With DFT-PBEsol, we obtain for potassium titanium telluride (KTiTe2) (R3m) an average volume per atom of 28.7 A^3/atom.
Calculations on thulium lead silicide (Tm3PbSi) (Pm-3m) with DFT-PBEsol yield a net spin moment of 0.89 μ_B/atom.